When Co₄WMoNb₂Ta₄ (space group Amm2, orthorhombic) is calculated with AM05 (remark: doubtful: it includes the strain energy of another functional's geometry), the mixing energy relative to Ta₂NbMoCo₂ and Ta₂NbWCo₂ in the Fmm2 structure is -0.307 meV/atom.